DFT-r2SCAN predicts that TaNdO₄ [P2/c] (T/K = 600) has a phononic part of the thermal conductivity for heat flow along the crystallographic a axis of 4.0 W m-1 K-1, a lattice thermal conductivity κl in the b direction of 3.0 W m-1 K-1 and a LTC along the c-axis of 4.0 W m-1 K-1.

DFT-r2SCAN predicts that Zr₄SrN₆ [Cmcm] (T/K = 600) has a κph of 5.5 W m-1 K-1, a kL (no isotope scattering) of 5.5 W m-1 K-1, a lattice thermal conductivity κL for 100 nm grains of 4.4 W m-1 K-1, a phonon thermal diffusivity of 1.9 mm²/s, a volumetric heat capacity at constant volume of 2.87 MJ/(m³ K) and a Cv-weighted anharmonic phonon linewidth as % of frequency of 3.5.

DFT-r2SCAN predicts that Pd₃Ca₂O₈ [C2/m] (T/K = 600) has a κph of 8.3 W m-1 K-1, a kL (no isotope scattering) of 8.4 W m-1 K-1, a lattice thermal conductivity κL for 100 nm grains of 5.7 W m-1 K-1, a phonon thermal diffusivity of 2.8 mm²/s, a volumetric heat capacity at constant volume of 3.00 MJ/(m³ K) and a Cv-weighted anharmonic phonon linewidth as % of frequency of 1.5.

DFT-r2SCAN predicts that Rb2Ni3S4 [Fmmm] (at 300 K) has a κph of 3.1 W m-1 K-1, a kL (no isotope scattering) of 3.2 W m-1 K-1, a lattice thermal conductivity κL for 100 nm grains of 2.6 W m-1 K-1, a phonon thermal diffusivity of 1.8 mm²/s, a volumetric heat capacity at constant volume of 1.68 MJ/(m³ K) and a Cv-weighted anharmonic phonon linewidth as % of frequency of 1.3.

DFT-r2SCAN gives CrKSe₂ [R-3m] (T/K = 300) a phononic part of the thermal conductivity for heat flow along the crystallographic a axis of 7.8 W m-1 K-1, a lattice thermal conductivity κl in the b direction of 7.8 W m-1 K-1 and a LTC along the c-axis of 4.1 W m-1 K-1.

r2SCAN+rVV10 predicts that PtSeS [C2/m] (at 300 K) has a κph of 58 W m-1 K-1, a kL (no isotope scattering) of 61 W m-1 K-1, a lattice thermal conductivity κL for 100 nm grains of 19 W m-1 K-1, a phonon thermal diffusivity of 33 mm²/s, a volumetric heat capacity at constant volume of 1.76 MJ/(m³ K) and a Cv-weighted anharmonic phonon linewidth as % of frequency of 0.25.

DFT-r2SCAN gives Al₂CO [Pna2₁] (T/K = 300) a κph of 32 W m-1 K-1, a kL (no isotope scattering) of 32 W m-1 K-1, a lattice thermal conductivity κL for 100 nm grains of 20 W m-1 K-1, a phonon thermal diffusivity of 13 mm²/s, a volumetric heat capacity at constant volume of 2.45 MJ/(m³ K) and a Cv-weighted anharmonic phonon linewidth as % of frequency of 0.65.

r2SCAN+rVV10 gives K2ZnTe2 [Ibam] (at 300 K) a κph of 1.1 W m-1 K-1, a kL (no isotope scattering) of 1.1 W m-1 K-1, a lattice thermal conductivity κL for 100 nm grains of 0.83 W m-1 K-1, a phonon thermal diffusivity of 0.95 mm²/s, a volumetric heat capacity at constant volume of 1.17 MJ/(m³ K) and a Cv-weighted anharmonic phonon linewidth as % of frequency of 3.2.

r2SCAN+U predicts that W₂FeYO₈ [P-1] (T/K = 600) has a phononic part of the thermal conductivity for heat flow along the crystallographic a axis of 2.1 W m-1 K-1, a lattice thermal conductivity κl in the b direction of 1.4 W m-1 K-1 and a LTC along the c-axis of 1.6 W m-1 K-1.

DFT-r2SCAN predicts that Ti3Pt4Sb4 [I-42m] (at 600 K) has a phononic part of the thermal conductivity for heat flow along the crystallographic a axis of 6.2 W m-1 K-1, a lattice thermal conductivity κl in the b direction of 6.2 W m-1 K-1 and a LTC along the c-axis of 5.9 W m-1 K-1.

r2SCAN+U gives calcite-type FeBO₃ [R-3c] (T/K = 300) a κph of 17 W m-1 K-1, a kL (no isotope scattering) of 17 W m-1 K-1, a lattice thermal conductivity κL for 100 nm grains of 11 W m-1 K-1, a phonon thermal diffusivity of 5.9 mm²/s, a volumetric heat capacity at constant volume of 2.87 MJ/(m³ K) and a Cv-weighted anharmonic phonon linewidth as % of frequency of 1.0.

r2SCAN+rVV10 gives Se₂F [P1] (T/K = 300) a phononic part of the thermal conductivity for heat flow along the crystallographic a axis of 0.51 W m-1 K-1, a lattice thermal conductivity κl in the b direction of 0.46 W m-1 K-1 and a LTC along the c-axis of 0.71 W m-1 K-1.